Calculated properties

At the MACE-MPA-0 (machine-learned potential) level, Mg2Zn3O5 in Imm2 shows a bulk modulus of 125 GPa.
At the PBEsol level, trigonal YScCS in No. 164 shows a bulk modulus of 122 GPa.